Calculated properties

Task: estimate the r2SCAN + spin-orbit coupling result for free carriers (electrons) in rhodium zinc boride (Rh8Zn5B4) in Cmmm, orthorhombic (remark: The undoped crystal's own electrons and holes change the coefficient by 10 μV/K or more up to 10²¹ per cm³ at 300 K, up to 10²¹ at 600 K and up to 10²¹ at 900 K, and the second set's often at heavier doping and lower temperature too. Those values, of which some even have their sign reversed, hang on the overlap, and on giving electrons and holes the same relaxation time. r2SCAN can close a real gap).
Answer: Seebeck coefficient S at T = 300 K and doping concentration 1e+18 cm⁻³ 3 μV/K, Seebeck coefficient S at T = 300 K and doping concentration 1e+19 cm⁻³ 3 μV/K, Seebeck coefficient S at T = 300 K and doping concentration 1e+20 cm⁻³ 4 μV/K and Seebeck coefficient S at T = 300 K and doping concentration 1e+21 cm⁻³ 5 μV/K

Q: What does r2SCAN meta-GGA give for A-type Eu2O3 in P-3m1 (remark: may be too low, without LO-TO splitting)?
A: The upper limit of the phonon spectrum is 528 cm⁻¹.

Q: What does r2SCAN meta-GGA give for Mg4B6O12Se in I-43m (at 600 K)?
A: The median heat-carrier MFP is 42 nm, the κ-weighted median phonon speed is 4.0 km/s and the median lifetime of heat-carrying phonons is 8.7 ps.

Q: What does r2SCAN + spin-orbit coupling give for p-type carriers in titanium oxide (TiO2) in Pnma, orthorhombic?
A: The (PF/τ)_max (300 K) is 19 ×10¹⁰ W/(m K² s), the (PF/τ)_max (600 K) is 34 ×10¹⁰ W/(m K² s) and the (PF/τ)_max (900 K) is 40 ×10¹⁰ W/(m K² s).